{"compound": "ordered AuIn0.5Al1.5", "space_group": "P-4m2, #115", "system": "substitutional magnesium on the indium site, 1 in 4", "method": "GGA-PBEsol", "D(E) averaged from about 0.4 eV below to about 0.4 eV above EF [states/eV per atom]": 0.304}
{"compound": "HfNi2Te3(110) slab", "space_group": "C2/m, #12", "system": "11.2 Å film", "method": "optPBE-vdW", "remark": "doubtful: it includes the strain energy of another functional's geometry", "surface energy per unit area [J/m²]": 0.59}
{"compound": "CaLaPdAu", "system": "(110) thin film, about 10 Å thick", "method": "GGA-PBEsol", "a-axis length [angstrom]": 5.095, "b [angstrom]": 7.206, "avg. NN distance rNN [angstrom]": 2.912, "vertical height h between the lowest and highest atoms [angstrom]": 7.870}
{"compound": "K2YSbS4", "space_group": "P2/m, #10", "method": "GGA-PBEsol", "calculated largest spacing between adjacent energy levels near the Fermi level [eV]": 1.608, "calculated occupied-unoccupied gap [eV]": 1.608}
{"compound": "ZrMnGe", "system": "(001) thin film, about 14 Å thick (on the ordered crystal's own axes), with Ta for the outermost Zr", "method": "SOGGA", "work function φ [eV]": 3.75}
{"compound": "Ni2Cu", "space_group": "I41/amd", "system": "(001) surface, 20.9 Å film", "method": "GGA-PBEsol", "work function φ [eV]": 4.99}
{"compound": "Ga5As3Se3", "space_group": "Pmm2", "system": "Te substituting for As (site 1 of 2), 1 in 12", "method": "vdW-DF3-opt2", "remark": "doubtful: it includes the strain energy of another functional's geometry", "substitutional energy [eV]": 0.97}
{"compound": "ordered In0.8Al0.2P0.8As0.2", "space_group": "I-4m2, #119", "system": "substitutional silicon on the aluminum site, 1 in 5", "method": "r²SCAN", "remark": "doubtful", "substitutional energy [eV]": 2.17}
{"compound": "SrRhCoSi2", "space_group": "I-4m2, #119", "method": "HSE12s", "D(E) averaged from about 0.4 eV below to about 0.4 eV above EF [states/eV per atom]": 0.239}
{"compound": "CoTl2GeO6", "space_group": "R3", "system": "Si substituting for Tl (site 2 of 2), 1 in 8", "method": "HSE06", "remark": "doubtful: it includes the strain energy of another functional's geometry", "substitutional energy [eV]": -4.26}
{"compound": "SrMg4La", "space_group": "F-43m, #216", "system": "neutral magnesium self-interstitial, 24-atom cell", "method": "v2-sregTM", "D(E) averaged from about 0.4 eV below to about 0.4 eV above EF [states/eV per atom]": 0.803}
{"compound": "Hf2Pd2Te7Cl", "space_group": "Cm", "system": "far pair", "method": "optB88-vdW", "remark": "doubtful: it includes the strain energy of another functional's geometry", "pair interaction energy E_int (negative values indicate attraction) [eV]": -0.452}
{"compound": "TiRh2Al3", "system": "(110) film, about 8 Å thick (on the ordered crystal's own axes), with Ru for the outermost Al", "method": "GGA-PBEsol", "D(E) averaged from about 0.2 eV below to about 0.2 eV above EF [states/eV per atom]": 1.024, "spin polarization near the Fermi level [%]": -4.77}
{"compound": "NbNi2Si2", "space_group": "I4/mmm, #139", "system": "substitutional aluminum on the nickel site, 1 in 10", "method": "GGA-PBEsol", "substitutional energy [eV]": 1.06}
{"compound": "Ti2Co7", "system": "(001) thin film, about 12 Å thick", "method": "PBEsol+DMFT", "maximum long-time d-shell magnetic moment in the paramagnetic phase [μB]": 0.777, "maximum short-time (τ = 0) d-shell moment [μB]": 1.636, "effective mass enhancement": 1.922}
{"compound": "BeSe", "system": "two-dimensional (2D) nanosheet", "method": "GGA-PBEsol", "ionization energy [eV]": 5.66}
{"compound": "Ga2GeSe", "space_group": "I-42d", "system": "(110) surface, 4.0 Å film", "method": "vdW-DF-cx", "remark": "doubtful: it includes the strain energy of another functional's geometry", "surface energy per unit area [J/m²]": 0.58}
{"compound": "Ba2F2BrI", "space_group": "P4mm, #99", "system": "substitutional sulfur on the bromine site, 1 in 4", "method": "LDA", "remark": "doubtful: it includes the strain energy of another functional's geometry", "substitutional energy [eV]": 3.12}
{"compound": "BiSbTe3", "space_group": "R3m, #160", "system": "two-dimensional (2D) nanosheet, 1 layer", "method": "r2SCAN+D4", "remark": "doubtful: it includes the strain energy of another functional's geometry", "formation energy per atom [eV/atom]": -0.15}
{"compound": "Ba4SnP", "space_group": "P4/mmm", "system": "neutral Sn vacancy, 24-atom cell", "method": "HSE06", "D(E) averaged from about 0.4 eV below to about 0.4 eV above EF [states/eV per atom]": 0.596}
{"compound": "TiPtAl", "space_group": "P6_3/mmc, #194", "system": "neutral aluminum on the titanium site, 36-atom cell, from the pure elements", "method": "PET-OMat-S (machine-learned potential)", "ΔEf [eV]": 0.55}
{"compound": "Hf3Ta2Ga3", "space_group": "P-31m, #162", "system": "neutral hafnium monovacancy, 48-atom cell, from the pure elements", "method": "PET-OMat-S (machine-learned potential)", "ΔEf [eV]": 3.36}
{"compound": "Pb4CdTe5(100) slab", "space_group": "C2/m, #12", "system": "11.6 Å film", "method": "HISS", "remark": "doubtful: it includes the strain energy of another functional's geometry", "surface energy per unit area [J/m²]": 0.36}
{"compound": "Hf2CuAs4", "space_group": "P-4m2, #115", "system": "neutral copper monovacancy, 28-atom cell", "method": "GGA-PBEsol", "D(E) averaged from about 0.4 eV below to about 0.4 eV above EF [states/eV per atom]": 0.251}